Q: What does PBEsol ΔSCF on r²SCAN+rVV10 geometries give for a surface O atom (bonded to H and Zn, and to Al of the adsorbate; 0.7 Å above the adsorbate-free surface's top heavy atom) beside reacted AlEt3 (split into C4H10Al (on O) and C2H5 (on Zn)) on hydroxylated wz-ZnO(0001) (5.6 μ-OH nm⁻²) (coverage 0.92 per nm²) (remark: its lab check passed, but had no case like this; the slab has an unscreened polarization field; the slab's own field lowers the top's lines by roughly 0.2 eV against the substrate's; other products may be lower)?
A: The BE(O 1s) relative to E_vac of the surface prior to adsorption (single-line experimental calibration) is 535.40 eV and the O 1s BE shift from the substrate signal is 1.88 eV.

Q: What does B3LYP-D4/C-PCM give for the third transition state in the aqueous cleavage of the Ge-Ge bond of GeH(OH)2-GeH3 (a cluster model of germanium) by HF2⁻ with NH4⁺ (3 further explicit waters, etchant at 1 mol/L, its parts already together, associative path; at this point: H transfer)?
A: The Ge–Ge(leaving group) distance is 7.204 Å and the magnitude of the imaginary wavenumber is 982 cm^-1.